Calculated properties

formula, case, functional, remark, stable charge with the Fermi level at the VBM of Si [e], stable charge with the Fermi level at the CBM of Si [e]
near-interface B_Si in the Si₃N₄/Si(001) system, "0.7 Å deep in Si, measured from interface 1", hybrid DFT (HSE06), one site in one model; shallow levels aren't counted; includes a wider rearrangement of the stack, 1, -1
interstitial nitrogen close to the interface of SiO₂ with the (001) face of silicon (model 2), "Δz = 1.3 Å into Si from interface 1, 3 Si bonded in the +1 state, 3 Si in the -1 state", DFT (r2SCAN), one site in one model; shallow levels aren't counted; includes a wider rearrangement of the stack; the defect moves or rebonds away from this site, 1, -1
N vacancy close to the Si(001)/Si₂N₂O interface, "0.2 Å into the Si from interface 1, Si coordination 3", hybrid DFT (HSE06), one site in one model; shallow levels aren't counted; the defect moves or rebonds away from this site, 1, -1
H interstitial near the interfaces of a HfO₂/SiO₂/Si(001) gate stack, "1.3 Å inside amorphous SiO₂ from interface 1 between SiO₂ and the upper (001) surface of Si, coordinated by 1 Si (q = +1) or 1 Si (q = -1)", TASK, one site in one model; shallow levels aren't counted; its rebonding leaves an atom further out short of a bond, 1, -1
H interstitial near the interfaces of a ZrO₂/SiO₂/Si(001) gate stack, "0.4 Å into a-ZrO₂ from interface 2 (first SiO₂-ZrO₂ interface), bonded to 1 O for q = +1, to 2 Zr for q = -1", DFT (r2SCAN), one site in one model; shallow levels aren't counted; includes a wider rearrangement of the stack; its depth differs with its charge, 1, -1
V_O–NH complex near the HfO₂/Si(001) interface, "in amorphous HfO₂, 0.3 Å from interface 1, where the upper (001) face of Si meets HfO₂", hybrid DFT (HSE06), one site in one model; shallow levels aren't counted; the passivant doesn't stay bonded at the defect; includes a wider rearrangement of the stack; its depth differs with its charge, 2, 0.00